First-principles data

formula & space group & method & result \\
\hline
Ti₅Rh(010) surface & Cmcm, #63 & r2SCAN meta-GGA & surface energy per unit area 1.93 J m-2 \\
In₂BiAs & I4̄2d, #122 & r2SCAN meta-GGA & rigidity modulus 22 GPa; modulus of elasticity in tension 57 GPa \\
Sr₂NiCu & P6₃/mmc, #194 & r2SCAN+rVV10 & mean atomic volume 29.4 A^3/atom \\
CaRh₂O₄ & Pnma, #62 & HSE06 hybrid DFT & calculated bandgap 2.78 eV \\